Simulation summary

Formula; Case; Method; Remark; Result
N2H4 adsorbed on Si(100)-(2×1), with one F on each dimer atom; coverage 0.85 per nm², intact; r²SCAN+rVV10; not checked against measurements; adsorption energy (negative if bound) -0.82 eV
NbO2⁺ formation from gas-phase NbO2Cl (e⁻ + NbO2Cl → NbO2⁺ + Cl + 2e⁻); -; ωB97M-V//ωB97X-D3(BJ); not checked against measurements; 0 K thermochemical threshold energy 12.54 eV